DFT results

With r2SCAN ΔSCF on r2SCAN+rVV10 geometries, we obtain for a surface Ta atom (bonded to H and 3 N, and to O and C of the adsorbate; level with the adsorbate-free surface's top heavy atom) beside reacted acetic acid (split into C2H3O (on Ta), O (on Ta) and H (on Ta)) on bare θ-TaN(0001), ending in Ta (coverage 1.12 per nm²) (remark: its lab check passed, but had no case like this; the surface is metastable, as it has a lower form; its calibration, in a metal, may not carry over; other products may be lower) a core-level Ta 4f7/2 binding energy (from the Fermi level, calibrated to one measured line) of 23.04 eV.
Calculations on a surface Ta atom (bonded to 10 Ta, and to W and 2 Cl of the adsorbate; level with the adsorbate-free surface's top heavy atom; one of 4 alike) beside the adsorbed product of the step WCl5 → WCl4* + Cl* on clean Ta(110) (coverage 0.81 per nm²) with r2SCAN ΔSCF on r2SCAN+rVV10 geometries (remark: its lab check passed, but had no case like this; the product may have lower forms) yield a core-level Ta 4f7/2 binding energy (from the Fermi level, calibrated to one measured line) of 22.12 eV, a core-level Ta 4f7/2 binding-energy shift (relative to the substrate's own line) of 0.55 eV, an initial-state part of the Ta 4f7/2 shift (relative to the substrate's own line) of 0.53 eV and a final-state (screening) part of the Ta 4f7/2 shift (relative to the substrate's own line) of 0.02 eV.